Computed values

compound & symmetry & system & theory & remark & result \\
\hline
rutile SnO2 & P4_2/mnm & Bi incorporated on the Sn sublattice (Bi(Sn)), charge 0, spin 1/2, about D2h symmetry, nucleus: O with 2 Sn at 2.04 Å and 1 Bi at 2.16 Å, 2.16 Å from the atom with the most spin, mean of 2 alike & r²SCAN on HSE06 geometries & - & nuclear quadrupole coupling constant of ¹⁷O 6.38 MHz; net unpaired spin inside the atomic Voronoi polyhedron 0.087 electrons \\
TaC & Fm-3m & Ga incorporated on the C sublattice (Ga(C)) & DFT (r2SCAN) & not checked against measurements & solution energy of Ga relative to bulk Ga and diamond 4.65 eV \\
monoclinic Ga2O3 & - & oxygen divacancy (Va(O)–Va(O)), charge +1, spin 1/2, on the O site with 3 Ga at a mean 1.91 Å and the O site with 3 Ga at a mean 1.87 Å, about C1 symmetry, nucleus: Ga with 3 O at 1.87 to 1.91 Å and 1 Ga at 2.56 Å, 2.56 Å from the atom with the most spin & PBEsol on HSE06 geometries & this charge is never the stable one; the isotropic part lacks core polarization & isotropic hyperfine parameter a(⁶⁹Ga) 837 MHz; ⁶⁹Ga anisotropic hyperfine parameter b (A∥ = a + 2b) 25.3 MHz \\
gas-phase SiH3N(CH3)2 + CH3SH ⟶ SiH2(N(CH3)2)(SCH3) + H2 & - & - & transition-state theory with Eckart tunneling on ωB97M-V//ωB97X-D3(BJ) & this method missed its lab check on rates & log10 of the ratio of reaction rate to collision rate at 100 °C in the high-pressure limit -27.9; log10 of the ratio of reaction rate to collision rate at 200 °C in the high-pressure limit -23.2; log10 of the ratio of reaction rate to collision rate at 300 °C in the high-pressure limit -20.2; log10 of the ratio of reaction rate to collision rate at 400 °C in the high-pressure limit -18.0 \\
AlN & - & B–vacancy defect pair (B(Al)–Va(N)), N↑ − N↓ equivalent to 1 μB at q = -2 and 0 μB at q = -3, higher-lying local minimum at q = -2 & DD-r²SCAN & it has rearranged away from the named sites; one charge is never the lowest (negative U); the same atoms are lower as another defect & configuration-coordinate difference ΔQ between the q = -2 and q = -3 equilibrium geometries 1.89 amu^½ Å; maximum displacement of any atom between the q = -2 and q = -3 geometries 0.26 Å \\
scandium-doped tetragonal HfO2 (space group P42/nmc) with Sc on 12.5% of its cation sites and compensating vacancies on 3.12% of its O sites & - & epitaxially strained to the (001) plane of the polar phase at -2% biaxial strain, in its own lowest-energy orientation, single Hf28Sc4O62 SQS & HSE06 on r²SCAN+rVV10 geometries & the same calculation in r2SCAN+rVV10 missed its lab check & energy referenced to the polar Pca21 film -6.9 meV per formula unit \\
breaking of the Si-O bond in a cluster model of SiO2, Si(OH)2F-OSiH3, on reaction with HF in the aqueous phase & - & 6 additional explicit water molecules, 1 M etchant, associative mechanism & ωB97M-V/SMD//B3LYP-D4 & this method missed its lab check; the change with temperature is unreliable & free energy of activation ΔG_act (80 °C, max. rise from reactants or any prior minimum) 45.5 kJ/mol; per-bond log10 TST rate (rate in s⁻¹) for 1 M etchant at T = 80 °C 6.1 \\
H-terminated Ge(110) (one H per surface Ge atom) & - & etch step (*Ge)(*GeH)GeF2 + HF(g) + HF(g) → (*Ge)GeF3 + *GeH2 + HF(g) (HF breaking the Ge-Ge chain bond, with a second HF as the proton's relay; once the site has reacted with 1 HF), 1.36 nm² surface cell & rev-vdW-DF2//r²SCAN+rVV10 & not checked against measurements & combined adsorption energy E_ads of both molecules in the pre-reaction complex (negative if favourable) -0.81 eV; E_rxn (non-interacting products minus non-interacting reactants) 0.42 eV; reaction energy from separated reactants to separated products at the most favorable site found 0.16 eV; ΔE_rxn from isolated reactants to adsorbed products (before desorption) 0.01 eV \\
PF3(a) → PF2(a) + F(a) on RuAl(110)-Al/Ru & - & - & rev-vdW-DF2 & this method missed its lab check & forward barrier Ea,fwd, referenced to the adsorbed reactant 0.63 eV; transition-state level on the energy profile, with the gas-phase reactant as zero -1.43 eV \\
a-In–Ga–Zn–O with cation ratio In:Ga:Zn = 1:2:1 & - & Zn atom (bonded to 5 O; to 4 O without the defect; 3.97 Å from the defect) at an O vacancy (charge 0; the missing O was bonded to 1 In, 1 Ga and 1 Zn; nearest metals Ga at 1.6 Å, Zn at 1.8 Å, In at 2.5 Å, Zn at 3.2 Å and Ga at 3.3 Å) & LAK on r²SCAN geometries & such values missed their lab check; a learned potential made the glass & ⁶⁷Zn quadrupolar coupling constant C_Q -20.7 MHz \\
the gas-phase dissociation AsCl2(hmds) → AsCl2 + hmds & - & hmds: bis(trimethylsilyl)amido & ωB97M-V//ωB97X-D3(BJ) & not checked against measurements & bond dissociation energy (BDE) at 0 K 3.20 eV \\
the reaction 4 Ti(CH3)Cl3(g) → Ti(s) + 3 TiCl4(g) + 4 CH3(g) & - & - & r²SCAN+rVV10//rev-vdW-DF2 & this method missed its lab check, putting depositions too far uphill & electronic energy change of the reaction, ΔE 6.87 eV; Gibbs free energy of reaction at 200 °C and 1 bar partial pressure of each gas 4.80 eV; Gibbs free energy of reaction at 300 °C and 1 bar partial pressure of each gas 4.43 eV; Gibbs free energy of reaction at 400 °C and 1 bar partial pressure of each gas 4.06 eV \\